Fr2NaGaP2 (Ibam); r2SCAN+rVV10 shifted to the HSE06 gap; refractive index at 589 nm (along a) 3.14; refractive index at 589 nm (along b) 3.07; refractive index at 589 nm (along c) 3.31
Rb2Zn2O3 (C2/m); r2SCAN shifted to the HSE06 gap; refractive index at 589 nm (nearly perpendicular to the ab plane) 1.83; refractive index at 589 nm (at 5° from a) 1.89; refractive index at 589 nm (along b) 1.90
Li2TlCrF6 (C2/c); r2SCAN+U shifted to the HSE06 gap; refractive index at 589 nm (along a) 1.61; refractive index at 589 nm (along b) 1.65; refractive index at 589 nm (along c) 1.67
Li4Ge9O20 (C2); r2SCAN shifted to the HSE06 gap; refractive index at 589 nm (at 37° from a) 1.75; refractive index at 589 nm (along b) 1.76; refractive index at 589 nm (at 38° from c) 1.79
C9H13N3OSSn (P21); r2SCAN+rVV10 shifted to the HSE06 gap; refractive index at 589 nm (along b) 1.59; refractive index at 589 nm (at 32° from c) 1.87; refractive index at 589 nm (at 41° from a) 2.08
Rb2DyAcSe4 (P2/m); r2SCAN+rVV10 shifted to the HSE06 gap; refractive index at 589 nm (perpendicular to the ab plane) 2.25; refractive index at 589 nm (along b) 2.38; refractive index at 589 nm (along a) 2.40
BaMn2(PO4)2 (R-3); r2SCAN+U shifted to the HSE06 gap; refractive index at 589 nm (across c) 1.75; refractive index at 589 nm (along c) 1.74
Ba4BiAsCl2 (P2/m); r2SCAN shifted to the HSE06 gap + spin-orbit coupling; refractive index at 589 nm (along b) 2.58; refractive index at 589 nm (along c) 2.80; refractive index at 589 nm (perpendicular to the bc plane) 2.97